DFT results

| Crystal | Symmetry | System | Functional | Remark | Result |
|---|---|---|---|---|---|
| Si2CN4 | Aea2 | P on N's site, on the 8b site with 1 C neighbours at a mean 1.21 Å | DFT (r2SCAN) | - | Bader charge on P for defect charge state q = +2 0.98 e; Bader charge on P for defect charge state q = +1 0.44 e; Bader charge on P for defect charge state q = 0 0.04 e |
| orthorhombic HZO (HfZrO4) | Cmmm, no. 65 | phosphorus replacing zirconium (P_Zr) | DFT (r2SCAN) | - | Bader charge on P for defect charge state q = +1 3.83 e; Bader charge on P for defect charge state q = -1 2.28 e |
| clean GaN(0001)-2×2 with Ga adatoms | - | neutral P atom on N's site, 1.05 nm² cell | r²SCAN+rVV10 | - | Bader charge of the P atom (in the second atomic layer) -0.97 e; Bader charge of the P atom (in the sixth atomic layer) -1.11 e |
| tetragonal GeSi3 | P-4m2, no. 115 | phosphorus replacing silicon (P_Si), an ordered alloy, on the 1c site with 4 Si neighbours at a mean 2.36 Å | DFT (r2SCAN) | may be far off, from a poor partition | Bader charge on P for defect charge state q = +1 -1.57 e |
| bare GaAs(110) surface | - | neutral P atom on As's site, 1.35 nm² cell | r²SCAN+rVV10 | - | Bader charge of the P atom (in the top atomic layer) -0.81 e; Bader charge of the P atom (in the second atomic layer) -0.90 e; Bader charge of the P atom (in the third atomic layer) -0.90 e; Bader charge of the P atom (in the fourth atomic layer) -0.90 e; Bader charge of the P atom (in the sixth atomic layer) -0.90 e |
| cubic diamond (carbon) | - | phosphorus interstitial defect (P_i) | DFT (r2SCAN) | - | Bader charge on P for defect charge state q = +1 3.30 e; Bader charge on P for defect charge state q = 0 3.38 e; Bader charge on P for defect charge state q = -1 3.44 e |
| 2H-WS2 | P63/mmc | P on W's site | r²SCAN+rVV10 | this charge state isn't settled | Bader charge on P for defect charge state q = -2 0.54 e |
| HfO2 | P42/nmc | P on O's site | DFT (r2SCAN) | this charge state isn't settled | Bader charge on P for defect charge state q = +7 3.81 e; Bader charge on P for defect charge state q = -1 -1.45 e |
| tetragonal perovskite barium titanate | - | phosphorus replacing barium (P_Ba) | DFT (r2SCAN) | the perfect host is probably unstable at 0 K | Bader charge on P for defect charge state q = +3 3.82 e; Bader charge on P for defect charge state q = +1 2.29 e |
| cubic yttrium oxide | - | phosphorus replacing yttrium (P_Y), on the 24d site with 6 O neighbours at a mean 2.28 Å | DFT (r2SCAN) | - | Bader charge on P for defect charge state q = +2 3.83 e; Bader charge on P for defect charge state q = 0 2.25 e |
| β-silicon nitride | - | phosphorus replacing nitrogen (P_N), on the 6h site with 3 Si neighbours at a mean 1.74 Å | DFT (r2SCAN) | - | Bader charge on P for defect charge state q = +2 -0.86 e; Bader charge on P for defect charge state q = +1 -1.57 e; Bader charge on P for defect charge state q = 0 -2.07 e; Bader charge on P for defect charge state q = -2 -2.06 e |
| wurtzite beryllium oxide | P63mc, no. 186 | phosphorus interstitial defect (P_i) | DFT (r2SCAN) | this charge state isn't settled | Bader charge on P for defect charge state q = +5 3.90 e; Bader charge on P for defect charge state q = +1 0.68 e; Bader charge on P for defect charge state q = 0 -0.04 e; Bader charge on P for defect charge state q = -1 -0.78 e |
| hydrogen-covered (000-1) surface of 4H-SiC | - | neutral P atom on C's site, 0.98 nm² cell | r²SCAN+rVV10 | a state is metallic, and so sensitive to the k-mesh; charges from the smooth valence density | Bader charge of the P atom (in the third atomic layer) -2.01 e; Bader charge of the P atom (in the fifth atomic layer) -2.07 e |
| orthorhombic germanium selenide | - | phosphorus replacing germanium (P_Ge) | r²SCAN+rVV10 | - | Bader charge on P for defect charge state q = +1 0.40 e; Bader charge on P for defect charge state q = -1 0.04 e |
| zinc-blende GeSi | - | phosphorus replacing germanium (P_Ge) | DFT (r2SCAN) | - | Bader charge on P for defect charge state q = +1 -1.50 e; Bader charge on P for defect charge state q = 0 -1.50 e |
| YAG (YAG) | - | phosphorus replacing yttrium (P_Y) | DFT (r2SCAN) | - | Bader charge on P for defect charge state q = +2 3.88 e; Bader charge on P for defect charge state q = 0 2.23 e |
| monoclinic Al7ScN8 | Cm, no. 8 | phosphorus replacing nitrogen (P_N), an ordered alloy, on the 2a site with 4 Al neighbours at a mean 1.94 Å | DFT (r2SCAN) | - | Bader charge on P for defect charge state q = +6 2.03 e; Bader charge on P for defect charge state q = 0 -2.35 e |
| wurtzite cadmium sulfide | P63mc, no. 186 | phosphorus replacing cadmium (P_Cd) | r²SCAN+rVV10 | - | Bader charge on P for defect charge state q = +3 1.42 e; Bader charge on P for defect charge state q = +1 0.83 e |
| orthorhombic disilicon dinitride oxide (Si2ON2) | Cmc21, no. 36 | phosphorus interstitial defect (P_i) | DFT (r2SCAN) | - | Bader charge on P for defect charge state q = +3 1.93 e; Bader charge on P for defect charge state q = +2 1.25 e; Bader charge on P for defect charge state q = +1 0.48 e; Bader charge on P for defect charge state q = 0 -0.09 e; Bader charge on P for defect charge state q = -1 -0.44 e; Bader charge on P for defect charge state q = -3 -1.92 e |
| ferroelectric lithium tantalate | - | phosphorus interstitial defect (P_i) | DFT (r2SCAN) | - | Bader charge on P for defect charge state q = +5 3.74 e; Bader charge on P for defect charge state q = +3 2.27 e; Bader charge on P for defect charge state q = -1 -0.13 e; Bader charge on P for defect charge state q = -3 -1.24 e |
| hexagonal molybdenum ditelluride | - | phosphorus replacing molybdenum (P_Mo) | r²SCAN+rVV10 | - | Bader charge on P for defect charge state q = 0 -0.32 e; Bader charge on P for defect charge state q = -1 -0.32 e |
| 3C-SiC | F-43m | interstitial P | DFT (r2SCAN) | the guest may have taken a host atom's site | Bader charge on P for defect charge state q = +5 2.46 e; Bader charge on P for defect charge state q = +3 1.46 e |
| diamond-cubic germanium | Fd-3m, no. 227 | phosphorus interstitial defect (P_i) | DFT (r2SCAN) | - | Bader charge on P for defect charge state q = +1 -0.60 e; Bader charge on P for defect charge state q = 0 -0.60 e; Bader charge on P for defect charge state q = -1 -0.76 e |
| zinc-blende indium antimonide | - | phosphorus replacing indium (P_In) | r²SCAN+rVV10 | - | Bader charge on P for defect charge state q = +2 -0.49 e; Bader charge on P for defect charge state q = +1 -0.41 e |
| monoclinic Al7InN8 | Cm, no. 8 | phosphorus replacing indium (P_In), an ordered alloy | DFT (r2SCAN) | - | Bader charge on P for defect charge state q = +2 3.48 e; Bader charge on P for defect charge state q = 0 1.94 e |
| cubic boron nitride | - | phosphorus interstitial defect (P_i) | DFT (r2SCAN) | the guest may have taken a host atom's site | Bader charge on P for defect charge state q = +3 3.20 e; Bader charge on P for defect charge state q = +1 2.42 e |
| ferroelectric lithium niobate | R3c, no. 161 | phosphorus replacing lithium (P_Li) | DFT (r2SCAN) | - | Bader charge on P for defect charge state q = +4 3.74 e; Bader charge on P for defect charge state q = +2 2.31 e; Bader charge on P for defect charge state q = 0 1.39 e |
| alpha-arsenic telluride | - | phosphorus replacing tellurium (P_Te), on the 4i site with 3 As neighbours at a mean 2.80 Å | r²SCAN+rVV10 | - | Bader charge on P for defect charge state q = -1 -0.34 e |
| tetragonal magnesium fluoride | - | phosphorus replacing magnesium (P_Mg) | DFT (r2SCAN) | - | Bader charge on P for defect charge state q = +3 4.05 e; Bader charge on P for defect charge state q = +1 2.27 e; Bader charge on P for defect charge state q = 0 1.40 e; Bader charge on P for defect charge state q = -1 0.71 e; Bader charge on P for defect charge state q = -2 0.06 e; Bader charge on P for defect charge state q = -3 -0.70 e |
| B1 magnesium oxide | - | phosphorus replacing oxygen (P_O) | DFT (r2SCAN) | - | Bader charge on P for defect charge state q = +5 2.18 e; Bader charge on P for defect charge state q = +3 0.59 e; Bader charge on P for defect charge state q = +1 -1.18 e; Bader charge on P for defect charge state q = 0 -1.73 e; Bader charge on P for defect charge state q = -1 -2.34 e |
| cubic AlIn3As4 | P-43m, no. 215 | phosphorus replacing arsenic (P_As), an ordered alloy | r²SCAN+rVV10 | - | Bader charge on P for defect charge state q = 0 -1.27 e |
| rhombohedral indium gallium zinc oxide (ZnInGaO4) | R3m, no. 160 | phosphorus replacing zinc (P_Zn) | DFT (r2SCAN) | - | Bader charge on P for defect charge state q = +3 3.88 e |